{"compound": "bare W(110) slab", "system": "reaction Ru(tmm)(CO)3 → C7H5O3Ru* + H* (by C-H scission; Ru(tmm)(CO)3 = tricarbonyl(trimethylenemethane)ruthenium) at a full inhibitor layer of pyridine (bound by pyridine → C5H4N* + ½ H2; 4.7 per nm²), 1.48 nm² supercell, gas pressure 10 Pa", "method": "transition-state theory on rev-vdW-DF2//r2SCAN+rVV10", "remark": "not checked against measurements; assumes that the H is carried off; from a constrained structure, not a true saddle; the inhibitors move aside, over an unknown barrier; the top may be a constrained point on the way into the layer; with estimated vibrations", "log10 of the net rate per site in s⁻¹, ignoring competing reactions (150 °C)": -29.8, "log10 of the net rate per site in s⁻¹, ignoring competing reactions (250 °C)": -24.7, "log10 of the net rate per site in s⁻¹, ignoring competing reactions (350 °C)": -21.3}
{"compound": "amorphous HfO2 with 6.7 OH per nm²", "system": "reaction O-H* + RuCpEt(CO)2 → O-RuEt(CO)2* + CpH (RuCpEt(CO)2 = dicarbonyl(cyclopentadienyl)(ethyl)ruthenium), 1.19 nm² cell, gas at 10 Pa", "method": "transition-state theory on ωB97M-V//r2SCAN+rVV10", "remark": "r2SCAN+rVV10 missed its lab check on sticking probabilities; a higher saddle may lie on the way; one patch of a glass that a learned potential made", "log10 of the net rate per site in s⁻¹, ignoring competing reactions (150 °C)": -9.4, "log10 of the net rate per site in s⁻¹, ignoring competing reactions (250 °C)": -8.0, "log10 of the net rate per site in s⁻¹, ignoring competing reactions (350 °C)": -7.0, "log10 of the net rate per site in s⁻¹, ignoring competing reactions (450 °C)": -6.3}
{"compound": "bare Ru(0001) slab", "system": "reaction HfCl4 → HfCl3* + Cl* at a full inhibitor layer of 2,2,6,6-tetramethyl-3,5-heptanedione (enol) (bound by Hthd → C11H19O2* + ½ H2; 1.9 per nm²), less one molecule per cell,, 1.57 nm² supercell, gas pressure 10 Pa", "method": "transition-state theory on optB88-vdW//r2SCAN+rVV10", "remark": "not checked against measurements; the product can fall back, so it assumes a further step that takes 1 s; with estimated vibrations", "log10 of the net rate per site in s⁻¹, ignoring competing reactions (150 °C)": 0.1, "log10 of the net rate per site in s⁻¹, ignoring competing reactions (250 °C)": 0.2, "log10 of the net rate per site in s⁻¹, ignoring competing reactions (350 °C)": 0.3}
{"compound": "methylated amorphous SiO2 (a model of SiOCH), with 2.8 Si-CH3 and 1.4 OH per nm², carrying the product of O-H* + Mo(NtBu)2(NMe2)2 → O-Mo(NtBu)2(NMe2)* + HNMe2", "system": "reaction Mo(NtBu)2(NMe2)* + H2 → MoH(NtBu)2* + HNMe2, 1.45 nm² supercell, gas pressure 10 Pa", "method": "transition-state theory on rev-vdW-DF2//r2SCAN+rVV10", "remark": "not checked against measurements; one patch of a glass that a learned potential made; the reference surface relaxed to a lower form; the slab may have a lower form", "log10 of the net rate per site in s⁻¹, ignoring competing reactions (150 °C)": -13.4, "log10 of the net rate per site in s⁻¹, ignoring competing reactions (250 °C)": -10.3, "log10 of the net rate per site in s⁻¹, ignoring competing reactions (350 °C)": -8.3, "log10 of the net rate per site in s⁻¹, ignoring competing reactions (450 °C)": -6.8}
{"compound": "bare Cu(111) slab", "system": "reaction [C4H10O3P]* + HfCl4 → Cl* + [C4H10O3P]HfCl3* at a full inhibitor layer of butylphosphonic acid (bound by BuPO3H2 → PC4H10O3* + ½ H2; 5.4 per nm²), 1.48 nm² supercell, gas pressure 10 Pa", "method": "transition-state theory on rev-vdW-DF2//r2SCAN+rVV10", "remark": "not checked against measurements; a higher saddle may lie on the way; an inhibitor lifts off the surface, over an unknown barrier; from a constrained structure, not a true saddle; includes a rearrangement of the surface; the product can fall back, so it assumes a further step that takes 1 s; the top may be a constrained point on the way into the layer; with estimated vibrations", "log10 of the net rate per site in s⁻¹, ignoring competing reactions (150 °C)": -15.5, "log10 of the net rate per site in s⁻¹, ignoring competing reactions (250 °C)": -15.0, "log10 of the net rate per site in s⁻¹, ignoring competing reactions (350 °C)": -14.7}
{"compound": "bare C54-phase TiSi₂(001)", "system": "reaction RuCpEt(CO)2 → C9H9O2Ru* + H* (by C-H scission; RuCpEt(CO)2 = dicarbonyl(cyclopentadienyl)(ethyl)ruthenium), 1.57 nm² supercell, gas pressure 10 Pa", "method": "transition-state theory on r2SCAN+rVV10", "remark": "this method missed its lab check on sticking probabilities; assumes that the H is carried off; includes a rearrangement of the surface; the adsorbed molecule has a nearly broken bond; the product is barely a minimum; the slab has a lower form; with estimated vibrations", "log10 of the net rate per site in s⁻¹, ignoring competing reactions (150 °C)": 3.2, "log10 of the net rate per site in s⁻¹, ignoring competing reactions (250 °C)": 4.1, "log10 of the net rate per site in s⁻¹, ignoring competing reactions (350 °C)": 4.1, "log10 of the net rate per site in s⁻¹, ignoring competing reactions (450 °C)": 4.1}
{"compound": "amorphous Al2O3 with 7.2 OH per nm²", "system": "reaction C4H7O2* + H* → nPrCOOH at a full inhibitor layer of butanoic acid (bound by nPrCOOH + OH* → C4H7O2* + H2O; 4.5 per nm²), 1.11 nm² cell", "method": "transition-state theory on HSE06-D3(BJ)//r2SCAN+rVV10", "remark": "r2SCAN+rVV10 missed its lab check on layers' densities and losses; one patch of a glass that a learned potential made; other bonds change too; the loss may only thin the layer; the slab has a lower form", "log10 of the net rate per site in s⁻¹, ignoring competing reactions (150 °C)": -6.0, "log10 of the net rate per site in s⁻¹, ignoring competing reactions (250 °C)": -1.1, "log10 of the net rate per site in s⁻¹, ignoring competing reactions (350 °C)": 2.1, "log10 of the net rate per site in s⁻¹, ignoring competing reactions (450 °C)": 4.3}
{"compound": "bare TiN(100)", "system": "reaction [C2H2N3]* + MoCl5 → Cl* + [C2H2N3]MoCl4* at a full inhibitor layer of 1,2,4-triazole (bound by triazole → C2H2N3* + ½ H2; 5.6 per nm²), 1.78 nm² cell, gas at 10 Pa", "method": "transition-state theory on optB88-vdW//r2SCAN+rVV10", "remark": "not checked against measurements; from a constrained structure, not a true saddle; its electronic state is in doubt; the final products' energy is unknown; with estimated vibrations", "log10 of the net rate per site in s⁻¹, ignoring competing reactions (250 °C)": -37.4, "log10 of the net rate per site in s⁻¹, ignoring competing reactions (400 °C)": -29.6, "log10 of the net rate per site in s⁻¹, ignoring competing reactions (550 °C)": -24.6}
{"compound": "amorphous Ta₂O₅ film surface with an areal OH density of 4.7/nm²", "system": "reaction Ru(tmm)(CO)3 → Ru(tmm)(CO)2* + CO (Ru(tmm)(CO)3 = tricarbonyl(trimethylenemethane)ruthenium) at a full inhibitor layer of ethanol (bound by EtOH + OH* → C2H5O* + H2O; 4.7 per nm²), 1.27 nm² supercell, gas pressure 10 Pa", "method": "transition-state theory on HSE06-D3(BJ)//r2SCAN+rVV10", "remark": "not checked against measurements; a surface atom is drawn up, over an unknown barrier; from a constrained structure, not a true saddle; one patch of a glass that a learned potential made; the final products' energy is unknown; the slab has a lower form; with estimated vibrations", "log10 of the net rate per site in s⁻¹, ignoring competing reactions (150 °C)": -39.9, "log10 of the net rate per site in s⁻¹, ignoring competing reactions (250 °C)": -32.5, "log10 of the net rate per site in s⁻¹, ignoring competing reactions (350 °C)": -27.4}
{"compound": "amorphous Si₃N₄, surface groups: 4.3 NH₂/nm² + 4.3 NH/nm²", "system": "reaction [C4H11O3Si]* + Mo(CO)6 → [C4H11O3Si]Mo(CO)5* + CO at a full inhibitor layer of butyltrihydroxysilane (bound by Si(nBu)(OH)3 + NH2* → SiC4H11O3* + NH3; 3.4 per nm²), less one molecule per cell,, 1.16 nm² supercell, gas pressure 10 Pa", "method": "transition-state theory on optB88-vdW//r2SCAN+rVV10", "remark": "not checked against measurements; an unconfirmed saddle; its edge-sharing tetrahedra may be unusually reactive; one patch of a glass that a learned potential made; the reference layer relaxed to a lower form; the separated products may be too high; the slab has a lower form; with estimated vibrations", "log10 of the net rate per site in s⁻¹, ignoring competing reactions (150 °C)": -5.5, "log10 of the net rate per site in s⁻¹, ignoring competing reactions (250 °C)": -4.5, "log10 of the net rate per site in s⁻¹, ignoring competing reactions (350 °C)": -3.9}
{"compound": "hydroxylated ZrO₂(1̄11) in the monoclinic phase, with 4.5 bridging OH/nm²", "system": "reaction C6H11O* + H* → C6H12O at a full inhibitor layer of 3-hexyne (bound by hexyne + H* → C6H11*; 3.0 per nm²), A = 1.33 nm² per cell", "method": "transition-state theory on rev-vdW-DF2//r2SCAN+rVV10", "remark": "r2SCAN+rVV10 missed its lab check on layers' densities and losses; the loss may only thin the layer", "log10 of the net rate per site in s⁻¹, ignoring competing reactions (150 °C)": -3.7, "log10 of the net rate per site in s⁻¹, ignoring competing reactions (250 °C)": 0.7, "log10 of the net rate per site in s⁻¹, ignoring competing reactions (350 °C)": 3.6, "log10 of the net rate per site in s⁻¹, ignoring competing reactions (450 °C)": 5.6}
{"compound": "Cu₂O(100) with bridging OH at an areal density of 5.6/nm², standing in for copper's native oxide", "system": "reaction O-[C6H11]* + Hf(NMe2)4 → O-Hf(NMe2)3* + [C6H11]NMe2 (Hf(NMe2)4 = tetrakis(dimethylamido)hafnium) at a full inhibitor layer of 3-hexyne (bound by hexyne + H* → C6H11*; 2.8 per nm²), 1.43 nm² supercell, gas pressure 10 Pa", "method": "transition-state theory on rev-vdW-DF2//r2SCAN+rVV10", "remark": "not checked against measurements; a higher saddle may lie on the way; from a constrained structure, not a true saddle; with estimated vibrations", "log10 of the net rate per site in s⁻¹, ignoring competing reactions (150 °C)": -42.1, "log10 of the net rate per site in s⁻¹, ignoring competing reactions (250 °C)": -35.1, "log10 of the net rate per site in s⁻¹, ignoring competing reactions (350 °C)": -30.3}